Hf4N3 [I4/mmm] by DFT-r2SCAN => distance between the nearest hafnium and nitrogen atoms 2.18 Å
InAcNa2S4 [Imma] by DFT-r2SCAN => n(In 5s) per atom summed over filled states 0.9, band center ε_5s − E_VBM of occupied In states -5.19 eV, n(In 5p) per atom summed over filled states 1.5, n(Ac 6d) per atom summed over filled states 1.8, n(Ac 5f) per atom summed over filled states 0.5, band center ε_5f − E_VBM of occupied Ac states -2.22 eV
Ca2LaScS4 [P2/m] by DFT-r2SCAN => abs(CQ) for Sc 2.15 MHz, maximum scandium nuclear quadrupole resonance (NQR) frequency 0.447 MHz
Pd6Sr2Ge [P-3m1] by DFT-r2SCAN => imaginary part of the interband dielectric function at 0.5 eV 31, imaginary part of the interband dielectric function at 0.75 eV 32, imaginary part of the interband dielectric function at 1 eV 33, imaginary part of the interband dielectric function at 1.25 eV 19, imaginary part of the interband dielectric function at 1.5 eV 17, imaginary part of the interband dielectric function at 2 eV 16
RuCeSi2 [P21/m] by DFT-r2SCAN => distance between the nearest ruthenium and silicon atoms 2.35 Å, distance between the nearest cerium and silicon atoms 2.99 Å
Ca3Pd4Zn2 [C2/m] by DFT-r2SCAN => imaginary part of the interband dielectric function at 0.5 eV 81, imaginary part of the interband dielectric function at 0.75 eV 39, imaginary part of the interband dielectric function at 1 eV 21, imaginary part of the interband dielectric function at 1.25 eV 13, imaginary part of the interband dielectric function at 1.5 eV 9.2, imaginary part of the interband dielectric function at 2 eV 8.9
NH4SnBr3 [P21] by r²SCAN+rVV10 => n(N 2p) per atom summed over filled states 4.2, band center ε_2p − E_VBM of occupied N states -9.23 eV, n(H 1s) per atom summed over filled states 0.5, band center ε_1s − E_VBM of occupied H states -9.23 eV, n(Sn 5s) per atom summed over filled states 2.0, band center ε_5s − E_VBM of occupied Sn states -5.17 eV
Al2CuTi3C [Fd-3m] by DFT-r2SCAN => C_abs/V of a small sphere in water (400–700 nm) 14 μm²/μm³, C_abs/V of a small sphere in water (700–1350 nm) 4.4 μm²/μm³
TaAuAl2 [P4/mmm] by DFT-r2SCAN => distance between the nearest gold and aluminum atoms 2.79 Å, distance between the nearest tantalum and aluminum atoms 2.79 Å
Y2CoRuZn [Imm2] by DFT-r2SCAN => C11 155 GPa, C12 55.2 GPa, C13 92.0 GPa, C22 129 GPa, C23 74.0 GPa, C33 152 GPa
LiTlSn2I6 [R3] by r²SCAN+rVV10 => mean Bader basin volume V_Bader of Li 4.3 Å³, mean Bader basin volume V_Bader of Tl 32.9 Å³, mean Bader basin volume V_Bader of Sn 25.5 Å³, mean Bader basin volume V_Bader of I 50.5 Å³
U3Cs4Si4O17 [Cm] by r²SCAN+U shifted to the HSE06 gap => index of refraction for b-polarized light (589 nm) 1.72, n(589 nm) for E ⊥ bc 1.76, refractive index at 589 nm for light polarized along c 1.91